Calculated properties

Compound  Space group  Case  Functional  Remark  Density of electronic states g(E) within roughly 0.2 eV on either side of the Fermi level [states/eV per atom]
(110) PdNiCu4 surface  P4/mmm, #123  film thickness 9.4 Å  DFT (PBEsol)  doubtful  0.541